Q: What does r2SCAN+rVV10 give for HgZn2O3 in Pmn21?
A: The formation energy is -1.14 eV per atom.

Q: What does r2SCAN meta-GGA give for Al6B in R-3m?
A: The formation energy is 0.02 eV per atom.

Q: What does r2SCAN+rVV10 give for FeBi3 in Pnma?
A: The formation energy is 0.17 eV per atom.

Q: What does r2SCAN meta-GGA give for KIrO4 in I41/amd?
A: The formation energy is -0.88 eV per atom.